First-principles data

When the initial uptake of GeH4 with no inhibitor on Si(110), with one H on each top Si atom versus amorphous SiO2 with 4.1 OH per nm² (precursor at 10 Pa) is calculated with transition-state theory on HSE06-D3(BJ)//r2SCAN+rVV10 (no better than guessing on published processes) (remark: r2SCAN+rVV10 missed its lab check on sticking probabilities; first steps on ideal surfaces, not a film's selectivity; one patch of a glass that a learned potential made; the reference surface relaxed to a lower form; the slab has a lower form; this approach missed its lab check on selectivity; uptake on H-terminated Si(110) may be too high), the log10 of the uptake rate on H-terminated Si(110) over that on SiO2 (400 °C) is -4.5, the log10 of the uptake rate on H-terminated Si(110) over that on SiO2 (500 °C) is -3.7 and the log10 of the uptake rate on H-terminated Si(110) over that on SiO2 (600 °C) is -3.2.